Calculated properties

Q: What does r2SCAN give for Ti2AlC (titanium aluminum carbide) (R-3m, #166)?
A: The rms vibrational amplitude of titanium along a single axis at T = 0 K is 0.038 angstrom, the rms vibrational amplitude of aluminum along a single axis at T = 0 K is 0.057 angstrom and the rms vibrational amplitude of carbon along a single axis at T = 0 K is 0.051 angstrom.

Q: What does r2SCAN give for B-Ta2O5?
A: The hole Fröhlich polaron binding energy is 366 meV and the large-polaron binding energy for electrons is 296 meV.

Task: estimate the r2SCAN result for ZnBeS2 (Pna21).
Answer: elastic constant C44 42.4 GPa, elastic constant C55 41.1 GPa and elastic constant C66 49.7 GPa

Task: estimate the HSE06+SOC result for n-type carriers in Sr2ZnSbN (P21/m, #11).
Answer: thermoelectric power at 600 K and a carrier density of 1e+18 cm⁻³ -665 μV/K, thermoelectric power at 600 K and a carrier density of 1e+19 cm⁻³ -467 μV/K, thermoelectric power at 600 K and a carrier density of 1e+20 cm⁻³ -272 μV/K and thermoelectric power at 600 K and a carrier density of 1e+21 cm⁻³ -97 μV/K